DFT results

Calculations on AlSiTe (R-3m) with ensemble Monte Carlo (on r²SCAN's valleys corrected by HSE06) yield an electron mobility along the field by Monte Carlo of 39 cm²/(V s), a mean energy of electrons at 20 kV/cm of 0.040 eV, a mean velocity of electrons over their first 50 nm at 20 kV/cm of 0.07 10⁷ cm/s and a drift velocity of electrons at 20 kV/cm of 0.0735 10⁷ cm/s. With Boltzmann equation in the hybrid HSE06, we obtain for Cu3(PO4)2 (P-1) a share of the lattice thermal conductivity that is tunnelling between modes in HSE06 at 300 K of 4.11 % and a mean width of the phonons, as a share of their frequency, in HSE06 at 300 K of 1.8 %. Calculations on Al<sub>3</sub>CoO<sub>6</sub> (R3) with r²SCAN+U yield a shear modulus of 165 GPa and a Young's modulus of 408 GPa. Calculations on the (110) surface of Sn2MoO6 (P42/mnm) with r²SCAN yield a surface energy of 1.1 J/m2. Calculations on aragonite-type SrCO<sub>3</sub> with HSE yield a computed least direct gap of 6.46 eV. With GGA-PBEsol, we obtain for In<sub>4</sub>Zr<sub>3</sub>Li (P4/mmm) a volume of 20 Å³/atom. With isotropic Eliashberg theory in r²SCAN, we obtain for MnP-type RhSi a superconducting temperature by isotropic Eliashberg theory of 0.0 K. Calculations on Bi<sub>3</sub>YS<sub>6</sub> (P2<sub>1</sub>/m) with r²SCAN+rVV10 yield a magnetic moment of 0.0 μB/atom. With r²SCAN+rVV10, we obtain for the (02-21) surface of GaC<sub>3</sub>NH<sub>12</sub> (R3m) a surface energy of 0.2 J/m2. With r²SCAN, with independent particles, we obtain for Pd4GeSb (Pnma) a film's extinction coefficient k at 248 nm of 1.95 and a film's refractive index n at 248 nm of 1.85. Calculations on Zr<sub>5</sub>N<sub>2</sub> (C2/m) with r²SCAN yield a magnetic moment of 0.0 μB/atom. Calculations on GaCuSeS (Pmm2) with r²SCAN yield a formation energy of -0.6 eV/atom.